Simulation summary

Ce₂Co₄GeP₃ (space group P4̄m2) by DFT (r2SCAN) => site-resolved magnetic moment (Ce) -0.35 Bohr magnetons